r2SCAN predicts that tetragonal Pt10Lu2AsP in I4/mmm has a formation energy per atom of -0.86 eV/atom.
r2SCAN+rVV10 gives monoclinic intermetallic Ti2Ru3Ni2Al3 in C2/m a formation energy per atom of -0.75 eV/atom.
r2SCAN gives In4Al4N2AsP5 in Imm2 a formation energy per atom of -0.46 eV/atom.
MACE-MPA-0 (machine-learned potential) predicts that Hf4Mn2Fe5Co in C2/m has a formation energy per atom of -0.34 eV/atom.
SCAN+rVV10 predicts that InSbTe2S in Cm has a formation energy per atom of -0.27 eV/atom.
HSE06 gives monoclinic scandium nickel phosphide (ScNi8P2) in C2/m (remark: doubtful: it includes the strain energy of another functional's geometry) a formation energy per atom of -0.48 eV/atom.
OFR2 gives rhombohedral Pb4SO7 in R3 (remark: doubtful: it includes the strain energy of another functional's geometry) a formation energy per atom of -0.74 eV/atom. In the lab, Pb4SO7 (phase not stated) shows a formation enthalpy of -403 kcal/mol (298 K).
MACE-MPA-0+D3(BJ) (machine-learned potential) gives monoclinic magnesium aluminum gallium sulfide (Mg2AlGaS5) in C2/m a formation energy per atom of -1.25 eV/atom.
HSE06 predicts that rhombohedral tin selenide (Sn3Se4) in R-3m (remark: doubtful: it includes the strain energy of another functional's geometry) has a formation energy per atom of -0.35 eV/atom.
r2SCAN predicts that monoclinic Al3InP2Sb2 in Cm has a formation energy per atom of -0.38 eV/atom.
PBEsol predicts that tetragonal intermetallic Fe7Pt6Pd in P4/mmm has a formation energy per atom of -0.17 eV/atom.
rVV10 gives an atomically thin sheet of orthorhombic Bi2Sb2S3Se3 in Pmc21 (1 layer) a formation energy per atom of -0.22 eV/atom.
mBEEF gives Zr6FeAs2 in P-62m a formation energy per atom of -0.72 eV/atom.
HSE06 gives tetragonal intermetallic FeIr2Rh in I4/mmm (remark: doubtful: it includes the strain energy of another functional's geometry) a formation energy per atom of -0.17 eV/atom.
PET-OMAD-S (machine-learned potential) gives SrHN in I4mm a formation energy per atom of -0.76 eV/atom.
PET-MAD-S 1.6 (machine-learned potential) predicts that trigonal titanium molybdenum gallium carbide (TiMo3Ga2C2) in P3m1 has a formation energy per atom of -0.37 eV/atom.
HSE06 gives tetragonal intermetallic Sr5AgZn4 in P4/mmm (remark: doubtful: it includes the strain energy of another functional's geometry) a formation energy per atom of -0.13 eV/atom.
PET-MAD-S 1.6 (machine-learned potential) gives mitrofanovite Pt3Te4 a formation energy per atom of -0.42 eV/atom.
MACE-MPA-0+D3(BJ) (machine-learned potential) gives NaLiZnO2 in C2/m (remark: doubtful: it relaxed to a cell whose proportions differ from the given one's by over 8%) a formation energy per atom of -1.72 eV/atom.
r2SCAN+D3(BJ)-ATM gives monoclinic zinc nitride (ZnN6) in C2 (remark: doubtful: it includes the strain energy of another functional's geometry) a formation energy per atom of 0.37 eV/atom. In the lab, ZnN6 (phase not stated) shows a formation enthalpy of 52 kcal/mol (298.15 K).
r2SCAN predicts that rhombohedral barium strontium indium iodide (BaSrIn2I6) in R3 has a formation energy per atom of -1.53 eV/atom.
PET-OMat-S (machine-learned potential) gives orthorhombic Ir3Ru2NiBa3As6 in F222 a formation energy per atom of -0.66 eV/atom.
r2SCAN+rVV10 predicts that orthorhombic scandium indium aluminum nitride (Sc3In2AlN6) in Amm2 has a formation energy per atom of -1.28 eV/atom.
r2SCAN+rVV10 predicts that hexagonal intermetallic Pt3In in P63/mmc has a formation energy per atom of -0.39 eV/atom.